DFT (r2SCAN) run on Ag₂Ta₂Se₅S (Cm) finished: density ρ = 7.946 g/cm^3, average distance from each atom to its closest neighbor = 2.584 Å, a = 14.72 Å, b-axis length = 3.516 Å, lattice parameter c = 8.110 Å, angle between the a and c axes of the conventional cell = 90.35 °
hybrid DFT (HSE06) run on MgHg2Zn2Te5 (R3m), (11-20) surface, 6.7 Å film finished: ionization energy = 5.65 eV
vdW-DF2 run on LiLuTe₂ (R-3m), (11-20) facet, thickness t = 10.5 Å finished: ionization energy = 4.79 eV
MS2 run on BiSeBr (P6₃mc), two-dimensional (2D) nanosheet, 4-layer-thick film (remark: doubtful) finished: CBM depth below vacuum = 5.88 eV
DFT (PBEsol) run on PbCd₃Se₄ (Pm) finished: formation enthalpy = -0.47 eV per atom
DFT (LDA) run on BiBr (P-1), substitutional Sn impurity at the Bi site (site 1 of 4), 1 out of 16 finished: computed E_LUMO − E_HOMO = 0.000 eV
PBEsol+D3 run on CdSiPAs (Cc), (010) facet, thickness t = 4.1 Å finished: computed minimum direct band gap = 1.169 eV
HSE06+D3(BJ) run on TaMoSe₃Te (Cm), two-dimensional (2D) nanosheet, 2-layer-thick film (remark: doubtful) finished: computed energy band gap = 0.25 eV